ωB97X-D3(BJ) run on gaseous Y(MeCp)3⁻, doublet, anion of: tris(methylcyclopentadienyl)yttrium (remark: more diffuse functions might bind the anion more) finished: zero-point energy = 9.096 eV
HSE06 ΔSCF on r2SCAN+rVV10 geometries run on Si(100)-2×1 surface saturated with H–Si–Si–OH dimers, all oriented the same way within a row, surface Si atom (bonded to O and 2 Si, and to C of the adsorbate; 1.4 Å below the adsorbate-free surface's top heavy atom) beside reacted 3-hexyne (inserted into a surface Si-Si bond), surface coverage 0.85 nm⁻² (remark: other products may be lower) finished: Si 2p3/2 XPS peak position on a binding-energy scale zeroed at the adsorbate-free surface's vacuum level and calibrated with one measured line = 104.80 eV, Si 2p3/2 binding energy shift relative to the substrate peak = 1.11 eV
HSE06 (relaxed in HSE06) run on F on O's site in amorphous InGaZnO4, at an O site originally bonded to In at 2.06 Å, Zn at 2.16 Å, In at 2.21 Å, In at 2.24 Å (remark: a learned potential made the glass; not checked against measurements; one site in one model) finished: ΔE_rxn of O vacancy filling (½F2 reference, charge 0 → +1, EF = EC, negative when favored) = -4.02 eV, ΔE_rxn of O vacancy filling (½F2 reference, charge +2 → +1, EF = EC, negative when favored) = -5.11 eV
vdW-DF2 run on trimethylgallium (TMGa) on clean Al(111), undissociated, 0.91 molecules/nm² (remark: the same calculation in r2SCAN+rVV10 missed its lab check; at best metastable, as a reacted form is lower in r2SCAN+rVV10) finished: adsorption energy E_ads (negative = exothermic) = -0.47 eV
HSE06 on r2SCAN+rVV10 geometries run on antipolar o-HfO2 (Pbca) doped with 3.12 cat.% Nb and with N on 1.56% of the anion sites, fully relaxed Hf31NbO63N supercell, one special quasi-random structure (remark: not checked against measurements) finished: computed band gap (counting any defect levels) = 4.7 eV
optB88-vdW//rev-vdW-DF2 run on *CH3CNHCH → *CH3CNHC + *H over Ru(0001) (remark: the same calculation in rev-vdW-DF2 missed its lab check) finished: activation energy from the adsorbed reactant = 0.59 eV
r2SCAN+rVV10 run on bare, unpassivated (001) surface of the monoclinic polymorph of HfO2, surface Hf atom (bonded to 4 O, and to Cl of the adsorbate; 0.8 Å below the adsorbate-free surface's top heavy atom) beside reacted HCl (split into Cl (on Hf) and H (on O)), surface coverage 0.95 nm⁻² (remark: the surface is metastable, as it has a lower form; other products may be lower) finished: minimum Hf–O bond length = 1.91 angstrom, largest bonded Hf–O distance = 2.17 angstrom, surface–adsorbate Hf–Cl bond length = 2.41 angstrom
HSE06 on r2SCAN geometries (VASP) run on GaP in F-43m, C substituting for Ga at an intrinsic stacking fault (ISF) on (111), +1 charge state, referenced to the corresponding bulk site on the energetically favored side of the polar fault (remark: not checked against measurements; uncertain by about 0.005 eV from the potential step across the fault) finished: site energy at 0.4 Å from the fault center toward the cation face (hexagonal stacking) = 0.016 eV, site energy at 2.8 Å from the fault center toward the anion face (hexagonal stacking) = 0.073 eV, site energy at 3.6 Å from the fault center toward the cation face (cubic stacking) = -0.030 eV
r2SCAN ΔSCF on r2SCAN+rVV10 geometries run on clean α-Al2O3(0001), surface Al atom (bonded to 3 O, and to C of the adsorbate; 0.4 Å above the adsorbate-free surface's top heavy atom) beside intact adsorbed pyrrole, surface coverage 0.73 nm⁻² (remark: its calibration, in a metal, may not carry over) finished: Al 2p3/2 XPS peak position on a binding-energy scale zeroed at the adsorbate-free surface's vacuum level and calibrated with one measured line = 78.32 eV
r2SCAN-D4//ωB97X-D3(BJ) run on the gas-phase ion-pair formation e⁻ + MoHCl2 → MoCl2⁺ + H⁻ + e⁻ (remark: not checked against measurements) finished: Eth (thermochemical, 0 K) = 10.33 eV
ωB97X-D3(BJ) run on transition state of the gas-phase ligand exchange Cu(Me-amd) + SiH3N(CH3)2 → Cu(N(CH3)2) + SiH3N(C(CH3)(NCH3))(CH3), singlet path, step 1 of 2; Me-amd: N,N'-dimethylacetamidinate finished: interatomic distance R(Cu-N) for the bond cleaved during the reaction = 1.90 angstrom, Mayer bond order of the Cu–N bond broken in the reaction = 0.60, interatomic distance R(Si-N) for the bond cleaved during the reaction = 1.94 angstrom, Mayer bond order of the Si–N bond broken in the reaction = 0.67, Cu–N distance (bond formed in the reaction) = 1.93 angstrom, Mayer bond order for the copper–nitrogen bond established in the course of the reaction = 0.57
ωB97X-D3(BJ) run on gaseous GeH2(vinyl)⁺, singlet, cation of: dihydrido(vinyl)germanium finished: Ge–H distance (center to ligand) = 1.518 angstrom, Ge–C distance (center to ligand) = 1.860 angstrom, min ∠C-Ge-H = 118 degrees, maximum C-Ge-H angle = 123 degrees, H–Ge–H angle = 119 degrees
rev-vdW-DF2//r2SCAN+rVV10 run on hydroxylated α-cristobalite SiO2(101) with 4.9 single silanols per nm², reaction O-Zr(NMe2)3* + H → O-Zr(NMe2)2(NMeCH2)* + H2 (hydrogen abstraction by a radical; following O-H* + Zr(NMe2)4 → O-Zr(NMe2)3* + HNMe2; the grafted Zr is bonded to one O and one OH of the surface), 1.63 nm² slab cell (remark: not checked against measurements) finished: adsorption energy of the reactant before it reacts (negative values mean binding) = -0.16 eV, E_rxn (separated products vs. separated reactants) = -0.89 eV, pre-desorption reaction energy, from separated reactants to adsorbed products = -0.99 eV, energy needed to release the adsorbed product into the gas phase = 0.10 eV
PBE0-D3(BJ)//ωB97X-D3(BJ) run on gas-phase dissociative electron attachment e⁻ + Si(CH2Ph)Cl3 → Si(CH2Ph)Cl2⁻ + Cl (remark: not checked against measurements) finished: Eth (thermochemical, 0 K) = 2.37 eV
DFT-r2SCAN run on amorphous In-Ga-Zn-O (In:Ga:Zn = 1:3:2), Zn atom (bonded to 5 O; 3.37 Å from the defect) at an O vacancy (charge 0; the missing O was bonded to 1 In, 1 Ga and 2 Zn; nearest metals Ga at 1.4 Å, Zn at 1.4 Å, In at 2.5 Å, Zn at 2.7 Å and Zn at 3.4 Å) (remark: such values missed their lab check; a learned potential made the glass) finished: nuclear quadrupole coupling constant C_Q of ⁶⁷Zn = 24.7 MHz, asymmetry ηQ of the quadrupole coupling tensor = 0.23
r2SCAN-D4//PBE0-D3(BJ) run on the gas-phase reaction AlH2(NHtBu) → AlH + tBuNH2 (remark: not checked against measurements) finished: enthalpy of reaction at 298 K = 233.6 kJ mol⁻¹
ωB97X-D3(BJ) run on gaseous Cu(nacnac)(CO)⁻, doublet, anion of: carbonyl(N,N'-dimethyl-2,4-pentanediiminato)copper (remark: more diffuse functions might bind the anion more; the ion is at best metastable) finished: zero-point energy = 5.430 eV
rev-vdW-DF2 run on an adatom of Pt on free-standing monolayer 2H-WSe2 (remark: not checked against measurements) finished: ΔHf(q = 0) vs fcc Pt = 3.21 eV
CCSD(T)//ωB97X-D3(BJ) run on gas-phase dissociative electron attachment e⁻ + Mg(OH)(OMe) → Mg(OMe)⁻ + OH (remark: not checked against measurements) finished: Eth (thermochemical, 0 K) = 3.51 eV
DFT-r2SCAN run on Te-doped Cu Σ5 (310)[001] symmetric tilt grain boundary (fcc), solute on the most highly compressed Cu site, 0.81 nm² of boundary per solute atom (remark: this method missed its lab check) finished: energy change on moving the solute from a substitutional site in bulk Cu to the segregation site = -0.75 eV
transition-state theory on rev-vdW-DF2//r2SCAN+rVV10 run on (0001) surface of β-Si3N4 with 6.0 OH and 6.0 NH groups per square nanometre, reaction O-H* + HfCp2Me2 → O-Hf(C5H5)2Me* + CH4 (HfCp2Me2 = bis(cyclopentadienyl)dimethylhafnium), A = 1.50 nm², P = 10 Pa (remark: this method missed its lab check on sticking probabilities; the slab has a lower form) finished: Arrhenius activation energy at 250 °C, relative to the adsorbed state = 0.27 eV, log10 k_fwd (k_fwd in s⁻¹, adsorbed reactant) at 250 °C = 9.3, log10 of the reverse rate constant in s⁻¹ at 250 °C = -9.1, lg of the reactive collision probability at the surface at 250 °C = -3.8
DFT-HSE06 run on O-site Cl in amorphous Ga-Zn mixed oxide ([Ga]:[Zn] = 2:1), on a fourfold-coordinated O site with Ga (1.85, 2.03 Å) and Zn (2.12, 2.15 Å) neighbors in the defect-free host (remark: a learned potential made the glass; not checked against measurements; one site in one model) finished: (+/-) CTL below the CBM = -0.38 eV
harmonic transition-state theory on rev-vdW-DF2 run on formation of SiHCl2* and H* from SiH2Cl2* on the Co/Si-terminated CoSi(100) slab with Co preadsorbed at an areal density of 20.5 nm⁻², simulation cell of 1.17 nm² in the surface plane (remark: this method missed its lab check on clean surfaces' barriers; it may split as it lands; the saddle is mainly another motion than the bond's breaking; further bonds break past the saddle) finished: log₁₀ of the forward rate constant kf (s⁻¹) at 200 °C = 11.6, log₁₀ of the forward rate constant kf (s⁻¹) at 300 °C = 11.7, log₁₀ of the forward rate constant kf (s⁻¹) at 400 °C = 11.8
PBE0-D3(BJ) on r2SCAN+rVV10 geometries run on amorphous La2Si2O7, reaction La-O + HF → La-F + H-O of one molecule with one La-O bond, at one 2.45 Å bond picked as typical, with the attacked La bonded to 7 O, and the leaving O to 1 Si and 2 La at angles of 97° and 145° to the bond (remark: a learned potential made the glass; the molecule falls apart with no barrier) finished: computed Γ-point electronic gap of the cell in the reaction's final state = 6.63 eV